First-principles data

Crystal & Case & Theory & Remark & Quadrupole coupling C_Q of ⁶⁷Zn [MHz] & Field-gradient asymmetry η \\
\hline
melt-quenched amorphous InGaZnO$_4$ (quench rate 270 K/ps) & Zn atom (bonded to 4 O at 1.92 to 2.06 Å), defect-free, quenched sample 1 & DFT-r2SCAN & such values missed their lab check; a learned potential made the glass & 17.7 & 0.68 \\